Li2Sc2USe6 in C2/m was studied in DFT-r2SCAN, where its U spin moment magnitude (with SOC) equals 1.84 μB. Within DFT-r2SCAN, La2NiNpS5 in Cmc21 is found to have a Ni spin moment magnitude (with SOC) of 0.72 μB and a Np spin moment magnitude (with SOC) of 3.30 μB. Within DFT-r2SCAN, HfZr2Fe4As4 in Pm is found to have a Fe spin moment magnitude (with SOC) of 2.60 μB. Within DFT-r2SCAN, Sr2CuTeO6 in I4/m is found to have a Cu spin moment magnitude (with SOC) of 0.67 μB. Within DFT-r2SCAN, NaAgOsCl6 in P-31c is found to have an Os spin moment magnitude (with SOC) of 1.08 μB. Hf3Mn2Si3 in Cmcm was studied in DFT-r2SCAN, where its Mn spin moment magnitude (with SOC) equals 2.74 μB. Within DFT-r2SCAN, Ti2CoIr2AuAl2 in P-4m2 is found to have a Co spin moment magnitude (with SOC) of 1.63 μB and a total spin moment M_spin with spin–orbit coupling (SOC) of 1.85 μB per formula unit. CuPuBr6 in C2/m was studied in r2SCAN+U+rVV10, where its Cu spin moment magnitude (with SOC) equals 0.47 μB, its Pu spin moment magnitude (with SOC) equals 3.86 μB and its total spin moment M_spin with spin–orbit coupling (SOC) equals 2.89 μB per formula unit.